## LiPb2BiTe4 [P2/m]
r2SCAN+rVV10 shifted to the HSE06 gap results
computed absorption onset energy minus bandgap: 0.42 eV
direct optical absorption onset E_onset at 10 μm⁻¹: 1.20 eV
optical absorption coefficient for vertical transitions at a wavelength of 589 nm: 100 per μm
maximum theoretical PV efficiency for a 0.5-micrometer-thick absorber (direct absorption only): 7.6 %

## NaPdUSe3 [Cmcm]
r2SCAN shifted to the HSE06 gap results
computed absorption onset energy minus bandgap: 0.32 eV
direct optical absorption onset E_onset at 10 μm⁻¹: 0.99 eV
optical absorption coefficient for vertical transitions at a wavelength of 589 nm: 17 per μm
maximum theoretical PV efficiency for a 0.5-micrometer-thick absorber (direct absorption only): 13.2 %

## Zn2OS [I-42d, #122]
r2SCAN shifted to the HSE06 gap results
computed absorption onset energy minus bandgap: 0.08 eV
direct optical absorption onset E_onset at 10 μm⁻¹: 3.77 eV
optical absorption coefficient for vertical transitions at a wavelength of 589 nm: 0.00 per μm
maximum theoretical PV efficiency for a 0.5-micrometer-thick absorber (direct absorption only): 9.6 %

## lead iron fluoride (Pb7Fe7F34) [P-1, #2]
r2SCAN+U shifted to the HSE06 gap results
computed absorption onset energy minus bandgap: 2.09 eV
direct optical absorption onset E_onset at 10 μm⁻¹: 5.36 eV
optical absorption coefficient for vertical transitions at a wavelength of 589 nm: 0.00 per μm
maximum theoretical PV efficiency for a 0.5-micrometer-thick absorber (direct absorption only): 0.4 %

## HgAsS2 [C2]
r2SCAN+rVV10 shifted to the HSE06 gap results
computed absorption onset energy minus bandgap: 0.73 eV
direct optical absorption onset E_onset at 10 μm⁻¹: 2.99 eV
optical absorption coefficient for vertical transitions at a wavelength of 589 nm: 0.00 per μm
maximum theoretical PV efficiency for a 0.5-micrometer-thick absorber (direct absorption only): 7.8 %

## potassium manganese tin bromide (KMn2SnBr8) [P-3, #147]
r2SCAN+U+rVV10 shifted to the HSE06 gap results
computed absorption onset energy minus bandgap: 0.90 eV
direct optical absorption onset E_onset at 10 μm⁻¹: 2.00 eV
optical absorption coefficient for vertical transitions at a wavelength of 589 nm: 9.3 per μm
maximum theoretical PV efficiency for a 0.5-micrometer-thick absorber (direct absorption only): 8.1 %

## praseodymium molybdenum oxide (PrMoO4) [C2/c, #15]
r2SCAN+U shifted to the HSE06 gap results
remark: 4f levels left out
computed absorption onset energy minus bandgap: 0.84 eV
direct optical absorption onset E_onset at 10 μm⁻¹: 4.06 eV
optical absorption coefficient for vertical transitions at a wavelength of 589 nm: 0.27 per μm
maximum theoretical PV efficiency for a 0.5-micrometer-thick absorber (direct absorption only): 9.3 %

## bismuth gallium ruthenium oxide (BiGaRuO6) [P42nm, #102]
r2SCAN shifted to the HSE06 gap results
computed absorption onset energy minus bandgap: 0.02 eV
direct optical absorption onset E_onset at 10 μm⁻¹: 1.47 eV
optical absorption coefficient for vertical transitions at a wavelength of 589 nm: 19 per μm
maximum theoretical PV efficiency for a 0.5-micrometer-thick absorber (direct absorption only): 31.8 %